Calculated properties

With r²SCAN+U, we obtain for F12 Mg1 Rb2 V3 (space group No. 12) a nearest neighbours (V–F) of 1.91 Å, a nearest neighbours (Mg–F) of 1.97 Å and a nearest neighbours (Rb–F) of 3.04 Å.